Compound	Symmetry	Case	Theory	Remark	Electron affinity (EA) [eV]	measured
ordered Ge₀.₅Si₀.₅P	#8	two-dimensional structure, thickness 1 layer	PBE+D3(BJ)	-	4.1	-
ordered Si₀.₅Sn₀.₅(11-20) slab	#156	H-terminated 4.2 Å slab	HSE06@PBE	-	2.7	-
CaMgH4	P21/m	(100) surface, 11.5 Å film	LDA	-	3.1	-
magnesium sulfide(10-10) slab	#186	t_film = 6.9 Å	r²SCAN	-	2.8	-
HfZrO4	Pmmn	(100) surface, 7.1 Å film	GGA-PBEsol	-	2.3	-
In₆SbAs₂P₃(10-10) slab	#157	t_film = 13.0 Å	r²SCAN	-	4.0	-
MgFeClI2Br	-	sheet	r²SCAN	doubtful	5.0	-
CdI2-type MgBr2	P-3m1	sheet, 3 layers	HSE06@PBE	-	2.3	-
LiScS2	P-6m2	(11-20) surface, 17.4 Å film	HSE03	-	3.4	-
Ge₃SSeTe(010) slab	#8	t_film = 6.0 Å	PW91	-	4.4	-
α-magnesium bismuthide(11-20) slab	#164	t_film = 9.4 Å	GGA-PBE	-	4.0	-
cubic strontium fluoride(111) slab	#225	t_film = 13.2 Å	r²SCAN	-	0.9	-
BiSbSe₃	-	two-dimensional structure, in-plane strain εxx = εyy = +1.5%	HSE06	doubtful	5.1	-
3R-MoS2	R3m	sheet, 4 layers	LDA	doubtful	4.5	MoS2 (P63/mmc): electron affinity 4 eV
ordered CdS₀.₈Se₀.₂(11-20) slab	#160	t_film = 6.2 Å	PW91	-	3.8	-
NaYS2	R-3m	(11-20) surface, 5.9 Å film	r²SCAN	-	2.7	-
BiSbSTe₂	#160	two-dimensional structure, thickness 1 layer	PBE+D3	doubtful	4.0	-
lanthanum lutetium oxide(11-20) slab	#156	t_film = 5.6 Å	PBE0@PBE	-	1.0	-
MgZn₂Te₃(11-20) slab	#156	t_film = 8.9 Å	GGA-PBEsol	-	3.6	-
silver indium telluride(110) slab	#122	t_film = 9.3 Å	HSE06@PBE	-	4.0	-
SiO2	-	(0001) film, about 13 Å thick	GGA-PBEsol	-	4.6	-
Si₃Ge₂Sn(010) slab	#44	H-terminated 4.0 Å slab	PW91	-	3.3	-
2H-tin disulfide	#164	two-dimensional structure, thickness 1 layer	LDA	-	5.4	SnS2 (P-3m1): electron affinity 4.16 eV (single crystal, 300 K, slight surface contamination, possible band bending, XPS and IPES)
Cd3ZnTe4	Cm	(010) surface, 6.8 Å film	r²SCAN	-	3.3	-
α-PbO2-type titanium dioxide(001) slab	-	t_film = 9.8 Å	HSE06	-	4.0	TiO2 (phase not stated): electron affinity 3.9 eV
ordered PbS₀.₅Se₀.₅	-	two-dimensional structure	LDA	doubtful	3.3	-
LiNbO3-type lithium tantalate(11-20) slab	-	t_film = 5.1 Å	GGA-PBEsol	-	2.5	-
tetraindium triselenide(100) slab	#58	t_film = 12.1 Å	GGA-PBE	-	4.0	-
ordered GaP₀.₈Sb₀.₂(100) slab	#44	t_film = 6.0 Å	HSE06@PBE	-	4.6	-
ordered Cd₀.₂Zn₀.₈Te(100) slab	#119	t_film = 4.4 Å	GGA-PBEsol	-	3.3	-
Cs2NaScF6	Fm-3m	(110) surface, 12.1 Å film	LDA	-	1.9	-
BiSbTe₃	-	two-dimensional structure	GGA-PBE	-	4.4	-